Simulation summary

At the r2SCAN meta-GGA level, the (0001) surface of Mn3Sn (P63/mmc) (4.2 Å film) shows a calculated energy band gap of 0.0 eV.